Computed values

Crystal & Symmetry & Case & Method & Result \\
\hline
Sb$_{8}$O$_{8}$BrCl$_{3}$F$_{4}$ & Pm, No. 6 & - & HSE06 hybrid DFT & calculated band gap 2.91 eV \\
AlSbAs$_{2}$ & Pnma, No. 62 & (001) surface plane & r²SCAN+rVV10 & surface energy 0.31 J/m² \\
HfZrTa$_{2}$O$_{9}$ & Pm, No. 6 & - & HSE06 hybrid DFT & E$_{form}$ -3.24 eV per atom \\
Ru$_{3}$Rh & R$\bar{3}$m, No. 166 & - & r2SCAN meta-GGA & shear modulus 201 GPa; E 499 GPa \\